DFT results

1. Ba2FeCu3Ga10 (space group Cm), at 7.5 gigapascals: LDA density of electronic states g(E) within roughly 0.4 eV on either side of the Fermi level 0.367 states/eV per atom
2. CoNiAlSi2 (space group P2/c): HSE12s density of electronic states g(E) within roughly 0.4 eV on either side of the Fermi level 0.160 states/eV per atom